Calculated properties

At the r2SCAN+rVV10 level, a shorted capacitor of wurtzite AlN (0001) between Mo-ended MoN(0001) electrodes (8 cation planes thick, NiAs-type MoN strained to fit the film, abrupt single-domain model, at the interface that the polarization points toward) (remark: not checked against measurements) shows an areal density of contacts from the film's Al to the electrode's Mo of 22.3 per nm², a shortest length of contacts from the film's Al to the electrode's Mo of 2.77 Å and a mean length of contacts from the film's Al to the electrode's Mo of 2.96 Å.